Simulation summary

Within r²SCAN+U, BaCdCoF6 (P-31c) is found to have a total magnetic moment per atom of 0.33 Bohr magnetons per atom.
Within r²SCAN+rVV10, NbSSe (R3m) is found to have a total magnetic moment per atom of 0.00 Bohr magnetons per atom.
Fe11O12 (P-1) was studied in r²SCAN+U, where its total magnetic moment per atom equals 0.00 Bohr magnetons per atom.
NbO8Ti3 (P2/m) was studied in r²SCAN+U, where its total magnetic moment per atom equals 0.04 Bohr magnetons per atom.